Crystal	System	Functional	Remark	Charge state stable throughout the band gap of amorphous InGaZnO$_4$ [e]
Ga substituting for Al near the a-Al$_2$O$_3$/a-InGaZnO$_4$ interface	site in the amorphous Al$_2$O$_3$ film, 1.3 Å off interface 2, CN = 4 (O)	r2SCAN	one site in one model; shallow levels aren't counted	0.00
C substituting for O near the a-HfO$_2$/a-InGaZnO$_4$ interface	6.1 Å from interface 1 on the amorphous InGaZnO$_4$ side	HSE06	one site in one model; shallow levels aren't counted; includes a wider rearrangement of the stack	6
C on O's site near the interface of amorphous SiO2 on amorphous InGaZnO4 (model 2)	3.7 Å into the amorphous InGaZnO4 from interface 1	HISS	one site in one model; shallow levels aren't counted; includes a wider rearrangement of the stack	6